Within HSE06 hybrid DFT, ScCsP2Se7 (No. 5) is found to have a calculated smallest direct band-gap energy E_g,dir of 2.18 eV and a calculated band-gap energy (incl. SOC) of 2.16 eV.
Bi2MnTiO6 (Pm) was studied in r²SCAN+U, where its maximum spin moment within an atomic sphere equals 4.00 Bohr magnetons.
Within r2SCAN meta-GGA, AuPdF4 (No. 15) is found to have a second-order elastic constant C11 of 59.5 GPa, a second-order elastic constant C12 of 38.3 GPa, a second-order elastic constant C13 of 30.4 GPa, a second-order elastic constant C22 of 58.9 GPa, a second-order elastic constant C23 of 21.2 GPa and a second-order elastic constant C33 of 40.2 GPa.
MoNbBr6Cl4 (No. 1) was studied in r²SCAN+U+rVV10, where its on-site magnetic moment m_Mo equals 0.78 Bohr magnetons.
VCr2AlO6 (No. 146) was studied in r²SCAN+U, where its modulus of the vanadium nuclear quadrupole coupling e²Qq/h equals 10.3 MHz and its highest-frequency V NQR line equals 2.20 MHz.
Within r2SCAN meta-GGA, Pt3CoFe4 (No. 139) is found to have a Fermi-level density of states g(E_F) in the presence of SOC of 0.86 per eV per atom and an E_coh with spin-orbit coupling of 5.06 eV/atom.
Within r²SCAN+rVV10, C14H18Ag2I4N2 (P-1) is found to have a bulk-to-shear modulus ratio of 3.28, a longitudinal wave speed c_L of 2.52 km/s, a transverse speed of sound of 1.17 km/s, an average acoustic velocity of 1.32 km/s, a Debye temperature θ_D of 167 K and a theoretical minimum κ_L of 0.49 W/(m·K).
Al2CoF9 (No. 12) was studied in HSE06 hybrid DFT, where its calculated smallest direct band-gap energy E_g,dir equals 3.96 eV.